First-principles data

Calculations on a single N-for-O substitution in an amorphous oxide with cation composition In:Ga:Zn = 1:1:4 (mean over sites) with DD-PBE0 (remark: a learned potential made the glass; not checked against measurements, and a related check on crystals missed; a single hole may be bound too weakly) yield a (0/+1) CTL below the CBM of 1.33 eV, a (-1/0) CTL below the CBM of 1.06 eV, a (0/+1) CTL above the VBM of 1.95 eV and a (-1/0) CTL above the VBM of 2.21 eV.
Calculations on an O atom (bonded to 2 Ga and 1 Zn; 3.98 Å from the defect) at interstitial H (charge -1; as a hydroxyl; nearest metals Zn at 2.3 Å, Ga at 2.4 Å, Ga at 2.4 Å, In at 2.8 Å and In at 3.2 Å) in a-InGaZnO (In:Ga:Zn = 1:3:2) with r²SCAN (remark: such values missed their lab check; a learned potential made the glass; metals trap two of the electrons, and in HSE06 such forms are almost never as stable as charge +1; includes a lasting rearrangement of the glass) yield an electric quadrupole coupling constant C_Q of the O-17 nucleus of 5.47 MHz and an EFG tensor asymmetry of 0.32.
Calculations on polar orthorhombic (Pca21) Hf0.5Zr0.5O2 with Y on 12.5% of the cation sites and Nb on 12.5% of the cation sites (stress-free, one quasi-random Hf12Zr12Y4Nb4O64 cell, uniform polarization reversal with oxygen crossing the cation planes, through Pbcm) with GGA-PBEsol (remark: not checked against measurements) yield an activation barrier for ferroelectric switching of 130.3 meV per formula unit, a ΔE(reversed − initial), same dopant site occupancy of 0.6 meV per formula unit and a switched charge density along c divided by two (P$_s$) of 66.9 μC/cm².
With r2SCAN+rVV10//rev-vdW-DF2, we obtain for the H$_2$O* + F* → HF* + OH* step on the (111) surface of Ir (remark: not checked against measurements) a reaction energy with each species adsorbed separately of 0.41 eV.